DFT results

compound, symmetry, method, bulk modulus B [GPa]
Pb2As2O5, P21/c, DFT-r2SCAN, 28
MnSn2O6, P42/mnm, r2SCAN+U, 216
K2UOS3, Immm, DFT-r2SCAN, 44
Pd8Ga2P, C2/m, DFT-r2SCAN, 163
Ho2RhGe2, C2/m, DFT-r2SCAN, 106
CaNi2Al, Pmma, DFT-r2SCAN, 70
rock-salt yttrium bismuthide, Fm-3m, r2SCAN+rVV10, 60
LiSbTeO6, R3, DFT-r2SCAN, 132
Fe3Ir8, C2/m, DFT-r2SCAN, 303
Ba2Zr3S8, C2/m, r2SCAN+rVV10, 53
AgHg2GaTe4, I-42m, r2SCAN+rVV10, 46
TiNi2Cu, Pmmn, DFT-r2SCAN, 194